Calculated properties

According to rVV10, a two-dimensional structure of HfSnSe2Te2 (P2/m) (2 monolayers) has an energy of cleavage of 0.36 J m⁻². According to Stillinger-Weber (force field), Cd3ZnS2Se2 (R3m) has a volume per atom of 24.7 Å3/atom. At the MACE-MPA-0 (machine-learned potential) level, the (010) In2GaAsSb2 surface (Imm2) (13.5 Å thick layer) shows a surface formation energy of 0.38 J m⁻². At the DFT (PBE) level, Ga substituting for Si (10-fold site) in RuPdSi4 (R-3m) (1 in 16) shows a unit cell dimension a of 4.093 Å, a c lattice constant of 19.67 Å, an average distance from the dopant site to its 10 nearest neighbors of 2.733 Å and a per-atom volume change ΔV/V_0 of 1.030 %. According to rev-vdW-DF2, a two-dimensional structure of PbBr2 (lead bromide) (Pnma) (1-layer-thick film) has an average electron effective mass of 0.33 mₑ. According to DFT (r2SCAN), a Te_As center (site 1 of 6) in Ga7AlAs8 (Pm) (substituted fraction x = 1/16) (remark: doubtful) has a substitution energy of 1.24 eV. At the MACE-MPA-0 (machine-learned potential) level, a neutral Vac_Ta center in TaNbC2 (P-6m2) (36 atoms per supercell, pure elements as reference) shows a defect formation enthalpy ΔH_f of 4.06 eV. At the DFT (PBEsol) level, the (11-20) surface of PbCdTe2 (R-3m) (6.6 Å film) shows an E_vac − E_CBM of 4.54 eV.